First-principles data

According to RPBE on r2SCAN geometries, a Sn_Os center in cubic OsAl (Pm-3m) (rich limits set by the pure elements or spontaneous vacancies, ignoring other compounds) (remark: not checked against measurements) has a dissolution energy of Sn from bulk Sn (Os-rich) of 1.37 eV and a dissolution energy of Sn from bulk Sn (Al-rich) of 0.65 eV.
At the PBEsol level, chlorine atoms randomly occupying aluminum lattice sites in CuAl2 (I4/mcm) (2.9 per 100 lattice sites, or 4% of the Al sites) (remark: many defects may have changed form on relaxing) shows a crystallographic density D_x of 4.43 g/cm^3 and a volumetric strain with respect to the ideal crystal with an equal number of sites (error bar of at least 0.5 percentage points) of 2.0 %.
According to r2SCAN, an O atom (bonded to 2 In and 1 Ga; 2.39 Å from the defect) at interstitial H (charge -1; as H on metal; nearest metals Ga at 1.8 Å, In at 2.0 Å, In at 2.7 Å, Ga at 3.2 Å and In at 3.4 Å) in indium gallium oxide (amorphous, 1 In per 2 Ga) (remark: such values missed their lab check; a learned potential made the glass; usually not the lowest form at this charge) has a ¹⁷O quadrupolar coupling constant C_Q of 4.21 MHz and an EFG tensor asymmetry of 0.66.
At the HSE06 on r2SCAN geometries level, a Ga atom (bonded to 4 O; 3.82 Å from the defect) at interstitial H (charge -1; as H on metal; nearest metals Ga at 1.6 Å, Zn at 1.8 Å, Ga at 2.8 Å, Ga at 2.9 Å and Ga at 3.0 Å) in amorphous 1:4:1 indium-gallium-zinc oxide (remark: such values missed their lab check; a learned potential made the glass; usually not the lowest form at this charge) shows a ⁷¹Ga QCC (C_Q) of 19.2 MHz.
According to HSE06, the (F_i–S_O) defect complex in low quartz (silica) (in its lowest form at each charge) (remark: not checked against measurements) has a relaxation volume ΔV_rel of the +1 charge state, Fermi energy at the valence band edge of 22.5 Å^3, a defect relaxation volume in charge state +1 at E_F = E_CBM of 39.3 Å^3, a strain derivative of the defect formation energy, dE_f/dε, for biaxial tension in the (001) plane, q = +1, E_F at the VBM of -75 meV/%, a strain derivative of the defect formation energy for uniaxial stress along [100] (tensile strain positive), charge state +1, E_F at the VBM, minimum over defect orientations of -50 meV/% and a max ∂E_form/∂ε for [100] uniaxial stress, tension positive, maximum taken over orientations, charge state q = +1, ε_F = VBM of -17 meV/%.
According to r2SCAN, a Mn_i center in rhombohedral aluminum fluoride has a distance between Mn and its nearest neighbor F in the +1 charge state of 2.10 Å.
According to RPBE on rescaled rev-vdW-DF2 geometries, B migration at Rh(110) (toward the bulk) (1.6 B atoms/nm², from its most stable site up to 2.15 Å deep to that 2.15 to 4.3 Å deep) (remark: not checked against measurements; a host atom moved far off its site) has an overall energy barrier without zero-point correction of 1.94 eV.
At the r2SCAN+rVV10 level, a surface Si atom (bonded to 3 Ge, and to N of the adsorbate; 0.3 Å below the adsorbate-free surface's top heavy atom) beside intact adsorbed SiMe3(NHSiMe3) on pristine Si0.5Ge0.5(100) with buckled dimers in a p(2×2) arrangement (coverage 0.82 per nm²) (remark: one random arrangement of the alloy) shows a shortest Si–Ge bond length of 2.44 Å, a largest bond length d(Si–Ge) of 2.49 Å and a Si–N(ads) bond length of 2.00 Å.
According to r2SCAN on HSE06 geometries, a Zn_La center in A-type lanthanum oxide (charge +2, spin 3/2, about C3v symmetry, nucleus: O with 5 La at 2.69 to 2.77 Å and 3 O at 2.95 to 3.08 Å, with the most spin, mean of 3 alike) (remark: a lower, rearranged state exists; the ground state is unsure; in a test radical the isotropic part was over 25% off the all-electron value) has an isotropic part of the ¹⁷O hyperfine tensor of -28.6 MHz and a ¹⁷O anisotropic hfi parameter (A∥ − a)/2 of -37.8 MHz.
At the RPBE level, S at the Σ9 (114)[1-10] symmetric tilt grain boundary in bcc W (one solute atom per 0.85 nm²) (remark: the same calculation in r2SCAN missed its lab check) shows an energy change on moving the solute from a substitutional site in bulk W to the most stable segregation site of -3.22 eV.
According to RPBE//rev-vdW-DF2, the reaction CH3CH2OH* + O* → CH3CH2O* + OH* on Ru(0001) precovered with 9.8 O per nm² (1.02 nm² cell) (remark: not checked against measurements) has a reaction energy relative to isolated adsorbed species, without coadsorbate interactions of 0.38 eV.
At the r2SCAN level, Si diffusion along the coincidence interface of Al(111) with Ti-terminated TiN(111) (matched at 13:12 surface cells, rotated by 16.1°, TiN strained by -1.7% and -1.7%) (remark: this method missed its lab check; an idealized interface) shows an energy penalty for substitutional occupancy by Si relative to its most stable state there of 0.00 eV, an excess energy of the Si_Al–V_Al defect complex over the most favorable Si state there of 0.57 eV and a ΔE of the Si interstitial or interstitialcy vs. the most stable Si configuration there of 1.37 eV.
At the harmonic transition-state theory on rev-vdW-DF2 level, H2O2* → 2 OH* over molybdenum(110) bearing 2.3 (EtCp) per nm² (1.75 nm² cell) (remark: this method missed its lab check on clean surfaces' barriers; no saddle, as the path falls straight to the products) shows a log10 of the backward rate constant in site⁻¹ s⁻¹ at 300 °C and unit coverages of -32.2.
At the rev-vdW-DF2 level, an ordered monolayer of the alcohol C10H5F17O (R-OH → RO* + H*, R = 1H,1H,2H,2H-perfluorodecyl, H* on a surface anion) on bare α-Al2O3(1-102) (2.74 molecules per nm², 2 per cell) (remark: this kind of calculation missed its lab check; such changes were mostly too negative) shows a ΔΦ (vacuum level shift, no band bending) of 0.29 eV.
According to PBEsol, Mn-for-Mo substitution at the commensurate tetragonal MoSi2(110)/β-Si3N4(0001) interface (one solute atom per 0.53 nm², matched at 3:1 surface cells, rotated by 29.9°, Si3N4 strained by 3.1% and 2.8%) (remark: the same calculation in r2SCAN missed its lab check; an idealized interface, with no sites tried inside the Si3N4; the fracture surfaces are metastable; includes a transfer of charge that parted faces wouldn't have) has a free-surface minus interface segregation energy per solute atom (Rice-Wang, negative = embrittling), with the solute on the Si3N4 fracture surface of 2.51 eV.
At the HSE06 ΔSCF on r2SCAN geometries level, a Ga atom (neighbours O at 1.83, 1.84, 1.89 and 1.90 Å; nearest metal Zn at 2.78 Å; 2.92 Å from the defect) at an O vacancy (charge +2; the missing O was bonded to 1 Ga and 2 Zn; nearest metals Zn at 1.8 Å, Zn at 1.8 Å, Ga at 2.9 Å, Zn at 3.1 Å and Zn at 3.5 Å) in gallium zinc oxide (amorphous, 1 Ga per 5 Zn) (remark: not checked against measurements; a learned potential made the glass; without the cell's charged background, about 0.2 eV higher per unit of positive charge) shows a gallium 2p core-level binding energy minus its mean value in the film without defects of 0.61 eV.
At the DD-PBE0 on HSE06 geometries level, the (W_Hf–F_O) defect complex in HZO (HfZrO4) (Pc) (polar orthorhombic phase, Hf and Zr in alternate (001) planes, charge -1, spin 1, on the O site with 2 Hf and 1 Zr at a mean 2.11 Å, about C1 symmetry, nucleus: Hf with 7 O at 2.06 to 2.21 Å, 3.18 Å from the atom with the most spin) (remark: hardly checked against measurements for such a metal; the isotropic part lacks core polarization) shows an isotropic component of the ¹⁷⁷Hf hyperfine tensor of 2.20 MHz and an axial part (A∥ − A_iso)/2 of the ¹⁷⁷Hf hyperfine tensor of 0.56 MHz.
According to HSE06 on r2SCAN geometries, an In atom (bonded to 5 O; to 6 O without the defect; 2.45 Å from the defect) at an O vacancy (charge +2; the missing O was bonded to 2 In and 2 Zn; nearest metals Zn at 2.3 Å, Zn at 2.4 Å, In at 2.5 Å, In at 2.6 Å and Zn at 2.9 Å) in amorphous In-Zn oxide (In:Zn = 1:3) (remark: such values missed their lab check, which had only other elements; a learned potential made the glass) has a C_Q(¹¹⁵In) of -226 MHz.
At the PBEsol level, the band of the Ga-O stretch of OH bonded to Ga (the higher in wavenumber of 2 such; one mode per cell) at the reacting site before the step O-H* + Si(OEt)4 → O-Si(OEt)3* + EtOH on amorphous InGaZnO4 surface with 6.9 OH groups per nm² (1.2 nm² cell) (remark: such values missed their lab check in r2SCAN+rVV10; one small patch, and a learned potential made the glass) shows a harm. freq. of 669 1/cm.
According to RPBE on r2SCAN geometries, an In_Si center in cubic cobalt disilicide (CoSi2) (Fm-3m) (rich limits set by the pure elements or spontaneous vacancies, ignoring other compounds) (remark: not checked against measurements; may not be converged with the cell's size) has a dissolution energy of In from bulk In (Co-rich) of 1.48 eV and a dissolution energy of In from bulk In (Si-rich) of 2.10 eV.
According to r2SCAN, a Ga atom (bonded to 6 O at 1.93 to 2.15 Å) in indium gallium oxide (amorphous, 3 In per 1 Ga) (defect-free, quenched sample 5) (remark: such values missed their lab check; a learned potential made the glass) has a ⁷¹Ga QCC (C_Q) of 9.8 MHz and an EFG tensor asymmetry of 0.34.
At the r2SCAN+rVV10 on r2SCAN geometries level, the recoil ejection of OH from the surface of hydroxylated wurtzite ZnO(0001), with 5.6 bridging OH per nm² (kick along the outward normal to the group OH as a whole, which has 3 O-Zn bonds to the surface and whose O lies 0.96 Å below the highest atom, 1.08 nm² cell at 0 K) (remark: not checked against measurements; not converged with the k-mesh) shows an unrelaxed removal energy of neutral OH (all atoms fixed) of 4.38 eV.
At the r2SCAN level, a V_As defect in the vicinity of the interface between Al2O3 and the In-terminated (001) surface of InAs (2.0 Å into the InAs from interface 1, the upper cation-terminated (001) face of InAs against Al2O3, at a site bonded to 4 In) (remark: one site in one model; includes a wider rearrangement of the stack; the defect moves or rebonds away from this site; not converged with the cell's size; the same calculation in HSE06 missed its lab check) shows a spacing of the (q/q−1) and (q+1/q) charge transition levels, U_eff = ε(q/q−1) − ε(q+1/q), at q = -2 of -0.69 eV.
At the PBEsol ΔSCF on r2SCAN geometries level, a W atom (bonded to 12 W at 2.61 to 3.30 Å; 3.4 Å from the defect's centre; 1.5 Å into the electrode from the electrode's outer plane that the polarization points towards) at Al on W's site (0.6 Å outside the electrode's outer plane that the polarization points towards) in a stack of orthorhombic-phase Hf0.5Zr0.5O2 layer contacted on both sides by W(001), with oxygen added at 6.0 atoms nm⁻² (remark: atoms' shifts narrowly missed their lab check; one small model of the interface; the stack has a lower, rebuilt form) shows a ΔBE (W 4f, same atom, with defect minus without) of 0.08 eV, an initial-state term of ΔE_B(W 4f) relative to the same atom in the defect-free model of 0.18 eV and a W 4f chemical shift due to final-state effects, relative to the same atom in the defect-free system of -0.10 eV.